Simulation summary

| Formula | Symmetry | Theory | Result |
|---|---|---|---|
| La3Rh4Al7 | C2/m | r²SCAN | colour parameter L* 81; CIELAB a* 1; b* value 5; C* 5 |
| TaNbAuZn | Cmm2 | r²SCAN | N(E_F) 0.51 per eV per atom |